Crystal, Space group, Case, Theory, E_form [eV]
Zr8CN7, #123, "neutral N-site vacancy (site 3 of 4), 32-atom cell, from the pure elements", r2SCAN meta-GGA, 3.73